First-principles data

Calculations on a Ga atom (bonded to 5 O; 3.27 Å from the defect) at an O vacancy holding two H (charge 0; as two H on metals; the missing O was bonded to 3 Ga; nearest metals Ga at 1.9 Å, Ga at 2.2 Å, Ga at 2.6 Å, Ga at 2.7 Å and Ga at 2.9 Å) in Ga<sub>2</sub>O<sub>3</sub> in the amorphous state with HSE06 on r2SCAN geometries (remark: such values missed their lab check; a learned potential made the glass) yield a quadrupole coupling C_Q of ⁷¹Ga of 12.1 MHz.

With LAK on r2SCAN geometries, we obtain for a Ga atom (bonded to 4 O; 3.62 Å from the defect) at an O vacancy (charge +2; the missing O was bonded to 2 Ga and 1 Zn; nearest metals Ga at 2.7 Å, Ga at 3.2 Å, Ga at 3.3 Å, Zn at 3.4 Å and Ga at 3.5 Å) in amorphous Ga-Zn-O with Ga:Zn = 1:1 (remark: such values missed their lab check; a learned potential made the glass; includes a lasting rearrangement of the glass) a quadrupole coupling C_Q of ⁷¹Ga of -19.3 MHz.

Calculations on a Ga atom (bonded to 5 O; 2.63 Å from the defect) at an O vacancy (charge +2; the missing O was bonded to 2 Ga and 1 Zn; nearest metals Ga at 1.9 Å, Zn at 2.1 Å, Ga at 2.6 Å, Ga at 3.4 Å and Ga at 3.4 Å) in amorphous multicomponent oxide with In, Ga and Zn cations in a mole ratio of 1:4:1 with DFT (r2SCAN) (remark: such values missed their lab check; a learned potential made the glass; includes a lasting rearrangement of the glass) yield a quadrupole coupling C_Q of ⁷¹Ga of 16.0 MHz and a field-gradient asymmetry η of 0.34.

Calculations on a Ga atom (bonded to 4 O; 2.26 Å from the defect) at interstitial H (charge -1; as a hydroxyl; nearest metals Ga at 2.3 Å, Ga at 2.5 Å, Ga at 2.6 Å, Zn at 2.7 Å and Ga at 2.9 Å) in amorphous Ga-Zn-O with Ga:Zn = 5:1 with DFT (r2SCAN) (remark: such values missed their lab check; a learned potential made the glass; metals trap two of the electrons) yield a quadrupole coupling C_Q of ⁷¹Ga of 9.8 MHz and a field-gradient asymmetry η of 0.34.

With HSE06 on r2SCAN geometries, we obtain for a Ga atom (bonded to 6 O at 1.86 to 2.29 Å) in amorphous In-Ga-O with In:Ga = 1:5 (sample 8, generated by quenching, no defect introduced) (remark: such values missed their lab check; a learned potential made the glass) a quadrupole coupling C_Q of ⁷¹Ga of -14.7 MHz.

Calculations on a Ga atom (bonded to 4 O; 3.26 Å from the defect) at an O vacancy (charge +2; the missing O was bonded to 3 Ga; nearest metals Ga at 2.7 Å, Ga at 2.7 Å, Ga at 3.3 Å, Zn at 3.3 Å and Ga at 3.3 Å) in amorphous Ga-Zn-O with Ga:Zn = 2:1 with DFT (r2SCAN) (remark: such values missed their lab check; a learned potential made the glass) yield a quadrupole coupling C_Q of ⁷¹Ga of -30.5 MHz and a field-gradient asymmetry η of 0.41.

With LAK on r2SCAN geometries, we obtain for a Ga atom (with a share of the trapped electrons; neighbours O at 1.89, 1.93 and 1.95 Å; nearest metal In at 2.71 Å; 1.59 Å from the defect) at an O vacancy (charge 0; the missing O was bonded to 1 In and 2 Ga; nearest metals Ga at 1.6 Å, In at 1.7 Å, Ga at 1.9 Å, Ga at 3.0 Å and Ga at 3.4 Å) in amorphous In-Ga-O with In:Ga = 1:2 (remark: such values missed their lab check; a learned potential made the glass) a quadrupole coupling C_Q of ⁷¹Ga of 16.0 MHz and a field-gradient asymmetry η of 0.39.